First-principles data

BaNi2In5 [Immm] by r²SCAN => plasma frequency ω<sub>p</sub> 4.18 eV, v<sub>F</sub>,rms 7.05 ×10⁵ m/s, ρ<sub>0λ</sub> product 21.3 ×10⁻¹⁶ Ω m², minimum plasma energy ħω_p 3.60 eV, ħω_p (max) 4.90 eV, product of resistivity and electron mean free path along the most favourable axis 15.7 ×10⁻¹⁶ Ω m²
Fe1 Pt8 Rh2 [C2/m] by r²SCAN => plasma frequency ω<sub>p</sub> 4.36 eV, v<sub>F</sub>,rms 3.27 ×10⁵ m/s, ρ<sub>0λ</sub> product 10.1 ×10⁻¹⁶ Ω m², minimum plasma energy ħω_p 3.86 eV, ħω_p (max) 4.88 eV, product of resistivity and electron mean free path along the most favourable axis 8.09 ×10⁻¹⁶ Ω m²
Mg2 N4 Nb1 Ti1 [P2/m] by r²SCAN => plasma frequency ω<sub>p</sub> 4.09 eV, v<sub>F</sub>,rms 5.04 ×10⁵ m/s, ρ<sub>0λ</sub> product 15.6 ×10⁻¹⁶ Ω m², minimum plasma energy ħω_p 2.85 eV, ħω_p (max) 4.84 eV, product of resistivity and electron mean free path along the most favourable axis 11.6 ×10⁻¹⁶ Ω m²
ordered IrGe<sub>0.25</sub>Si<sub>0.75</sub> [Pm] by r²SCAN => plasma frequency ω<sub>p</sub> 4.36 eV, v<sub>F</sub>,rms 4.80 ×10⁵ m/s, ρ<sub>0λ</sub> product 13.6 ×10⁻¹⁶ Ω m², minimum plasma energy ħω_p 2.34 eV, ħω_p (max) 6.26 eV, product of resistivity and electron mean free path along the most favourable axis 7.66 ×10⁻¹⁶ Ω m²